First-principles data

We ran DD-r2SCANH on cubic sodium oxide (space group Fd$\bar{3}$m) and found that its theoretical band-gap energy is 4.80 eV.